First-principles data

According to B3PW91, InGa$_5$P$_6$ (Pmm2, #25) has a calculated band-gap energy of 2.57 eV.
At the r2SCAN+D3(BJ)-ATM level, Ga7P2As2Sb3 (R3m) shows a calculated band-gap energy of 0.00 eV.
According to PBEsol+DMFT, TiO$_3$ (Cmcm, #63) has a calculated band-gap energy of 3.15 eV.
According to WC, SiC (Pnnm) (at 9 GPa) has a calculated band-gap energy of 0.23 eV. Experimentally, SiC (2H) at ambient pressure has a band gap of 3.33 eV (low temperature).